Simulation summary

Q: What does r2SCAN+rVV10 give for a Ga atom occupying a Sn lattice site (Ga_Sn) in Sn3Pd2RuMg3 (#189) (on 1 of 9 sublattice sites)?
A: The density of electronic states g(E) within roughly 0.4 eV on either side of the Fermi level is 0.388 states/eV per atom.

Q: What does SOGGA11 give for a Sb atom occupying a S lattice site (Sb_S) (next to 2 Sn and 1 Zr) in Sn2TiZrS8 (#10) (on 1 of 16 sublattice sites)?
A: The density of electronic states g(E) within roughly 0.4 eV on either side of the Fermi level is 0.269 states/eV per atom.

Q: What does PBEsol+SOC give for Mo2V3Ti2 (#12)?
A: The density of electronic states g(E) within roughly 0.4 eV on either side of the Fermi level is 1.398 states/eV per atom.

Q: What does HSE12 give for the neutral N vacancy (V_N) (site 2 of 4) in Zr5Hf3N8 (#2) (supercell size: 32 atoms)?
A: The density of electronic states g(E) within roughly 0.4 eV on either side of the Fermi level is 0.259 states/eV per atom.

Task: estimate the mBEEF result for neutral interstitial Ti (Ti_i) in Mo3TiTe8 (#187) (supercell size: 36 atoms).
Answer: density of electronic states g(E) within roughly 0.4 eV on either side of the Fermi level 0.249 states/eV per atom

Q: What does DFT-PBEsol give for FeVTi2 (#123)?
A: The density of electronic states g(E) within roughly 0.4 eV on either side of the Fermi level is 1.120 states/eV per atom.

Task: estimate the SOGGA result for a Zn atom occupying an Au lattice site (Zn_Au) in Sn3Cu4Au (#25) (on 1 of 4 sublattice sites).
Answer: density of electronic states g(E) within roughly 0.4 eV on either side of the Fermi level 0.390 states/eV per atom

Q: What does r2SCAN-L give for a neutral Ru vacancy in RuWO5 (Amm2) (28-atom cell)?
A: The density of electronic states g(E) within roughly 0.4 eV on either side of the Fermi level is 0.252 states/eV per atom.

Task: estimate the DFT-PBEsol result for a neutral Ti vacancy (16-fold site) in Ti6Al7 (R-3m) (52-atom cell).
Answer: density of electronic states g(E) within roughly 0.4 eV on either side of the Fermi level 0.668 states/eV per atom

Q: What does HSEsol give for neutral Zr on the Pd site (Zr_Pd) in PdNb2Zr2 (#139) (supercell size: 25 atoms)?
A: The density of electronic states g(E) within roughly 0.4 eV on either side of the Fermi level is 0.822 states/eV per atom.

Q: What does optB86b-vdW give for neutral W on the Te site (W_Te) (site 1 of 3) in W3NbS5Te3 (#156) (supercell size: 36 atoms)?
A: The density of electronic states g(E) within roughly 0.4 eV on either side of the Fermi level is 0.409 states/eV per atom.

Task: estimate the DFT-r2SCAN result for CuTaGe2 (#129).
Answer: density of electronic states g(E) within roughly 0.4 eV on either side of the Fermi level 0.249 states/eV per atom

Q: What does DFT-PBEsol give for a Pd atom occupying a Co lattice site (Pd_Co) in Cu2Ni2Co (#164) (on 1 of 7 sublattice sites)?
A: The density of electronic states g(E) within roughly 0.4 eV on either side of the Fermi level is 0.921 states/eV per atom, the degree of spin polarisation around EF is -52.41 %, the net magnetic moment of the simulation cell (spin only) is 17.55 Bohr magnetons and the largest local magnetic moment (spin contribution) is 1.734 Bohr magnetons.

Q: What does DFT-HSE06 give for neutral Pd on the Pt site (Pd_Pt) in Cu6PdPt (#123) (supercell size: 32 atoms)?
A: The density of electronic states g(E) within roughly 0.4 eV on either side of the Fermi level is 0.241 states/eV per atom.

Task: estimate the HISS result for the neutral In vacancy (V_In) (13-fold site) in In2Ag3AuNi6 (#156) (supercell size: 36 atoms).
Answer: density of electronic states g(E) within roughly 0.4 eV on either side of the Fermi level 0.397 states/eV per atom

Q: What does DFT-PBEsol give for ε-tetramanganese nitride (remark: doubtful)?
A: The density of electronic states g(E) within roughly 0.4 eV on either side of the Fermi level is 0.943 states/eV per atom, the degree of spin polarisation around EF is 44.19 % and the largest local magnetic moment (spin contribution) is 2.535 Bohr magnetons.
Measurements on Mn4N (Pm-3m) find an ordered moment of 4 μB (for Mn, corner site).

Task: estimate the r2SCAN+rVV10 result for neutral Rh on the Sn site (Rh_Sn) in SnRh5YP2 (#123) (supercell size: 36 atoms).
Answer: density of electronic states g(E) within roughly 0.4 eV on either side of the Fermi level 0.602 states/eV per atom

Q: What does DFT-r2SCAN give for Fe6AlGe (P-6m2)?
A: The density of electronic states g(E) within roughly 0.4 eV on either side of the Fermi level is 0.577 states/eV per atom, the degree of spin polarisation around EF is -37.18 % and the largest local magnetic moment (spin contribution) is 2.661 Bohr magnetons.

Task: estimate the DFT-HSE06 result for neutral Co on the Nb site (Co_Nb) (next to 1 Co and 7 Mo) in CoMo5Nb6 (#12) (supercell size: 24 atoms).
Answer: density of electronic states g(E) within roughly 0.4 eV on either side of the Fermi level 0.582 states/eV per atom, degree of spin polarisation around EF 9.93 %, net magnetic moment of the simulation cell (spin only) 4.42 Bohr magnetons and largest local magnetic moment (spin contribution) 2.172 Bohr magnetons

Task: estimate the DFT-r2SCAN result for neutral interstitial Se (Se_i) in Pt4SSe5Te2 (#1) (supercell size: 24 atoms).
Answer: density of electronic states g(E) within roughly 0.4 eV on either side of the Fermi level 0.263 states/eV per atom

Q: What does PBEsol+SOC give for La2InGe2 (P4/mbm)?
A: The density of electronic states g(E) within roughly 0.4 eV on either side of the Fermi level is 0.482 states/eV per atom.

Task: estimate the DFT-PBEsol result for a neutral Ga vacancy (site 3 of 3) in ZrCu6Ga6 (C2/m) (26-atom cell).
Answer: density of electronic states g(E) within roughly 0.4 eV on either side of the Fermi level 0.312 states/eV per atom

Task: estimate the DFT-HSE06 result for AlPd2Ba (#166).
Answer: density of electronic states g(E) within roughly 0.4 eV on either side of the Fermi level 0.410 states/eV per atom

Q: What does HSE03 give for Sc3Ir2CoSn3 (P-62m)?
A: The density of electronic states g(E) within roughly 0.4 eV on either side of the Fermi level is 0.281 states/eV per atom, the degree of spin polarisation around EF is -17.66 % and the largest local magnetic moment (spin contribution) is 1.191 Bohr magnetons.

Q: What does DFT-PBEsol give for Zn2GePbAs4 (Fmm2)?
A: The density of electronic states g(E) within roughly 0.4 eV on either side of the Fermi level is 0.124 states/eV per atom.

Task: estimate the DFT-HSE06 result for a neutral Hf vacancy in Hf2CoAl3 (P63/mmc) (36-atom cell).
Answer: density of electronic states g(E) within roughly 0.4 eV on either side of the Fermi level 0.431 states/eV per atom, degree of spin polarisation around EF 13.40 % and largest local magnetic moment (spin contribution) 1.731 Bohr magnetons

Task: estimate the DFT-PBEsol result for a Pt atom occupying a Pd lattice site (Pt_Pd) (site 1 of 3) in Pd3La2Si3 (#59) (on 1 of 12 sublattice sites).
Answer: density of electronic states g(E) within roughly 0.4 eV on either side of the Fermi level 0.607 states/eV per atom

Q: What does DFT-PBEsol give for Ag7Pt5 (#6)?
A: The density of electronic states g(E) within roughly 0.4 eV on either side of the Fermi level is 0.493 states/eV per atom.

Task: estimate the MVS result for Ni2MgAsO6 (#146).
Answer: density of electronic states g(E) within roughly 0.4 eV on either side of the Fermi level 0.231 states/eV per atom, degree of spin polarisation around EF 96.93 % and largest local magnetic moment (spin contribution) 1.447 Bohr magnetons

Q: What does DFT-r2SCAN give for Ti5Ge3 (#193)?
A: The density of electronic states g(E) within roughly 0.4 eV on either side of the Fermi level is 0.670 states/eV per atom.

Q: What does rVV10 give for Bi3Se4 (#166)?
A: The density of electronic states g(E) within roughly 0.4 eV on either side of the Fermi level is 0.409 states/eV per atom.

Task: estimate the r2SCAN+rVV10 result for neutral Nb on the Al site (Nb_Al) in AlNbHf2 (#123) (supercell size: 32 atoms).
Answer: density of electronic states g(E) within roughly 0.4 eV on either side of the Fermi level 0.952 states/eV per atom